Simulation summary

Formula  Case  Theory  Remark  Result
TaO(OH)2–OTaO(OH)2 + H3O⁺(aq) (Ta–O acid hydrolysis, Ta2O5 cluster model)  6 further explicit waters, etchant at 1 mol/L, hydrolysis  PBE0-D3(BJ)/SMD//B3LYP-D4  this method missed its lab check; the metal has fewer neighbors than in many solids, so may react far more easily than its film; the metal may hold too few waters; ωB97M-V's barriers on metals are below measured ones; forms with a further bridge, which can be much lower, were left out  Gibbs free energy of activation ΔG‡ at 25 °C for the greatest climb from the reactants or any previously reached minimum 85.3 kJ/mol; lg(k/s⁻¹) per bond from Eyring theory at 25 °C and c(etchant) = 1 mol/L -2.2
oxidation of Si(OH)3–GeH3 (SiGe model cluster) at the Si–Ge bond by CH3COOOH(aq)  3 further explicit waters, etchant at 1 mol/L, an alternative to the lowest path found, one-step oxidation  LC-ωPBE-D3(BJ)/SMD//B3LYP-D4  this method missed its lab check; ωB97M-V's barriers for Ge and SiGe are far above those from measured etch rates  Gibbs free energy of activation ΔG‡ at 25 °C for the greatest climb from the reactants or any previously reached minimum 110.3 kJ/mol
aqueous cleavage of the Ge-N bond of Ge(OH)3-NHGeH3 (a cluster model of germanium oxynitride) by F⁻  3 further explicit waters, etchant at 1 mol/L, associative path  ωB97M-V/SMD//B3LYP-D4  this method missed its lab check  Gibbs free energy of activation ΔG‡ at 25 °C for the greatest climb from the reactants or any previously reached minimum 48.6 kJ/mol; lg(k/s⁻¹) per bond from Eyring theory at 25 °C and c(etchant) = 1 mol/L 4.3; decimal logarithm of the second-order Eyring rate coefficient per bond in dm³ mol⁻¹ s⁻¹ at 25 °C and infinite dilution 4.3
the aqueous cleavage of the Si-H bond of Si(OH)F2-H by water  3 further explicit waters, in pure water, an alternative to the lowest path found, associative path  DLPNO-CCSD(T)/CBS//B3LYP-D4 plus ωB97M-V/SMD solvation  this method missed its lab check  Gibbs free energy of activation ΔG‡ at 25 °C for the greatest climb from the reactants or any previously reached minimum 87.4 kJ/mol
the aqueous cleavage of the Ge-H bond of GeH(GeH3)2-H (a cluster model of germanium) by HF  no further explicit waters, etchant at 1 mol/L, direct path with no adduct  LC-ωPBE-D3(BJ)/SMD//B3LYP-D4  this method missed its lab check; ωB97M-V's barriers for Ge and SiGe are far above those from measured etch rates  Gibbs free energy of activation ΔG‡ at 25 °C for the greatest climb from the reactants or any previously reached minimum 176.6 kJ/mol; lg(k/s⁻¹) per bond from Eyring theory at 25 °C and c(etchant) = 1 mol/L -18.1
reaction of H2O2 with YF2(H2O)–OY(OH)2(H2O) (model compound for Y2O3) in water that cleaves the Y–O linkage but not the reagent's O–O bond  3 further explicit waters, etchant at 1 mol/L, an alternative to the lowest path found, a path on which the metal first binds the new group  r2SCAN-D4/SMD//B3LYP-D4  this method missed its lab check; the metal has fewer neighbors than in many solids, so may react far more easily than its film; the metal may hold too few waters; ωB97M-V's barriers on metals are below measured ones; forms with a further bridge, which can be much lower, were left out  Gibbs free energy of activation ΔG‡ at 25 °C for the greatest climb from the reactants or any previously reached minimum 34.1 kJ/mol
cleavage of the SiH-Si backbond by HF2⁻ in water at a corner of the H-capped Si10 cage model of Si(111)  3 further explicit waters, etchant at 1 mol/L, associative path  LC-ωPBE-D3(BJ)/SMD//B3LYP-D4  this method missed its lab check; a lower path may exist  Gibbs free energy of activation ΔG‡ at 25 °C for the greatest climb from the reactants or any previously reached minimum 138.2 kJ/mol; lg(k/s⁻¹) per bond from Eyring theory at 25 °C and c(etchant) = 1 mol/L -11.4
the aqueous oxidation of the Si-H bond of Si(SiH3)3-H (a cluster model of silicon) by H2O2 with NH3  3 further explicit waters, etchant at 1 mol/L, its parts already together, multistep oxidation  PBE0-D3(BJ)/SMD//B3LYP-D4  this method missed its lab check  Gibbs free energy of activation ΔG‡ at 25 °C for the greatest climb from the reactants or any previously reached minimum 109.4 kJ/mol; base-10 logarithm of the per-bond Eyring rate in s⁻¹ at 25 °C and a pre-associated etchant concentration of 1 mol L⁻¹ -6.4
peracetic acid oxidation of the Si-H bond of SiH2F-H in water  3 further explicit waters, etchant at 1 mol/L, multistep oxidation  DLPNO-CCSD(T)/CBS//B3LYP-D4 plus ωB97M-V/SMD solvation  this method missed its lab check  Gibbs free energy of activation ΔG‡ at 25 °C for the greatest climb from the reactants or any previously reached minimum 90.4 kJ/mol; lg(k/s⁻¹) per bond from Eyring theory at 25 °C and c(etchant) = 1 mol/L -3.1
the aqueous cleavage of the Si-Si bond of SiH(OSiH3)2-SiH3 (a cluster model of silicon's native oxide) by water  3 further explicit waters, in pure water, an alternative to the lowest path found, associative path  r2SCAN-D4/SMD//B3LYP-D4  this method missed its lab check  Gibbs free energy of activation ΔG‡ at 25 °C for the greatest climb from the reactants or any previously reached minimum 94.8 kJ/mol
the aqueous cleavage of the Si-F bond of Si(SiH3)3-F (a cluster model of silicon after a halogen's etch) by water (helped by H3PO4)  3 further explicit waters, etchant at 1 mol/L, direct path with no adduct  ωB97M-V/SMD//B3LYP-D4  this method missed its lab check  Gibbs free energy of activation ΔG‡ at 25 °C for the greatest climb from the reactants or any previously reached minimum 73.5 kJ/mol; lg(k/s⁻¹) per bond from Eyring theory at 25 °C and c(etchant) = 1 mol/L -0.1; decimal logarithm of the second-order Eyring rate coefficient per bond in dm³ mol⁻¹ s⁻¹ at 25 °C and infinite dilution -0.1
the aqueous cleavage of the Sn-O bond of Sn(CH3)(OH)2-OSn(OH)2CH3 (a cluster model of a tin-oxo resist) by OH⁻  3 further explicit waters, etchant at 1 mol/L, hydrolysis  PBE0-D3(BJ)/SMD//B3LYP-D4  this method missed its lab check; rough, as its top isn't a saddle; the metal has fewer neighbors than in many solids, so may react far more easily than its film; the metal may hold too few waters; ωB97M-V's barriers on metals are below measured ones; forms with a further bridge, which can be much lower, were left out  Gibbs free energy of activation ΔG‡ at 25 °C for the greatest climb from the reactants or any previously reached minimum 27.2 kJ/mol; lg(k/s⁻¹) per bond from Eyring theory at 25 °C and c(etchant) = 1 mol/L 8.0